## Cd3HgS2Se2 [R3m], (11-20) surface, 10.5 Å film
HSE12 results
calculated energy band gap: 2.21 eV

## Na₂ZrTeO₆ [R-3, no. 148]
sX-LDA results
calculated energy band gap: 4.60 eV

## BaTiF₆ (barium hexafluorotitanate) [R-3m, no. 166], (11-20) slab, 7.4 Å film
vdW-DF-cx results
calculated energy band gap: 4.95 eV

## ordered MoS₁.₅Te₀.₅ [C2/m, no. 12], two-dimensional structure, 3 layers
HSE12s results
calculated energy band gap: 1.15 eV

## Zr4NbC4, (001) film, about 9 Å thick (on the ordered crystal's own axes), with B for the outermost C
HSE06 hybrid DFT results
calculated energy band gap: 0.00 eV

## Rh₂Pt₄In₇Sn [Pm, no. 6]
r2SCAN meta-GGA results
calculated energy band gap: 0.00 eV

## Ir₃Ni (110) [P4/mmm, no. 123], 3.8 Å film
HSE06 hybrid DFT results
calculated energy band gap: 0.00 eV

## Ti2Cd [C2/m]
r2SCAN meta-GGA results
calculated energy band gap: 0.00 eV

## TaNbSn (100) [I4mm, no. 107], 3.5 Å film
HSE06 hybrid DFT results
calculated energy band gap: 0.00 eV

## Sn₂Ge₂Si₉C [Cm, no. 8]
HISS results
calculated energy band gap: 0.00 eV

## Nb₄W₃ (010) [Cm, no. 8], 8.0 Å film
r²SCAN+SOC results
calculated energy band gap: 0.00 eV

## Ti2AlO5 [Cmcm], (001) surface, 4.8 Å film
HSE06 hybrid DFT results
calculated energy band gap: 0.00 eV

## Mg4ZnSTe3Se [P1]
r2SCAN meta-GGA results
calculated energy band gap: 2.71 eV

## La6As3Bi2Sb [C2/m]
HSE06 hybrid DFT results
calculated energy band gap: 0.00 eV

## Lu₂TiO₅ (001) [Cmcm, no. 63], 15.4 Å film
HSE06 hybrid DFT results
calculated energy band gap: 4.30 eV

## Mg2Y3Au3In [Amm2], (010) surface, 19.5 Å film
HSE06 hybrid DFT results
calculated energy band gap: 0.00 eV

## Na2CrO4 [I-42m], (100) surface, 8.3 Å film
WC results
calculated energy band gap: 2.74 eV

## K₃BiO₄ [P-1, no. 2]
HISS+SOC results
calculated energy band gap: 3.65 eV

## Ag₂HgGeSe₄ (100) [I-42m, no. 121], 8.8 Å film
HSE06 hybrid DFT results
calculated energy band gap: 1.07 eV

## SrMnRhGe₂, (100) surface slab, about 8 Å thick
HSE06 hybrid DFT results
calculated energy band gap: 0.00 eV

## InAlTe3 [P21/c], (010) surface, 12.2 Å film
DFT-LDA results
calculated energy band gap: 0.84 eV

## In₃Ga₃STe₅ [Cm, no. 8]
HISS results
calculated energy band gap: 1.54 eV

## BaSr₂In [P4mm, no. 99]
DFT-LDA results
calculated energy band gap: 0.00 eV

## SrPtAl6 [P4/mmm]
r²SCAN+SOC results
calculated energy band gap: 0.00 eV